Tl2Cd2TeO6 (C2/m)
functional: r2SCAN
bulk modulus B_0: 76 GPa

Pt2SeS (P-4m2, tetragonal)
functional: r2SCAN
bulk modulus B_0: 130 GPa

V6MoIr (Amm2, orthorhombic)
functional: r2SCAN
bulk modulus B_0: 235 GPa

NiCu3 (P-6m2)
functional: r2SCAN
bulk modulus B_0: 177 GPa

Sr2Pd3In (R-3m, rhombohedral)
functional: r2SCAN
bulk modulus B_0: 76 GPa

Hf4TiC5 (I4/m, tetragonal)
functional: r2SCAN
bulk modulus B_0: 246 GPa

Sr2Ni3CuGe4 (P-4m2, tetragonal)
functional: r2SCAN
bulk modulus B_0: 92 GPa

scheelite-type lithium scandium tetrafluoride
functional: r2SCAN
bulk modulus B_0: 101 GPa